DFT results

| compound | space group | system | theory | remark | Tr(Δρ_0)/(3c) (c → 0) [μΩ cm per at.%] | specific residual resistivity along the a axis (dilute limit) [μΩ cm per at.%] | c-axis residual resistivity per atomic percent in the dilute limit [μΩ cm per at.%] |
|---|---|---|---|---|---|---|---|
| WSi2 | I4/mmm | F on Si's site | r2SCAN + defect scattering theory | not checked against measurements; only the initial slope, as a whole at.% may add far less; may not be converged with the cell's size | 167 | 144 | 214 |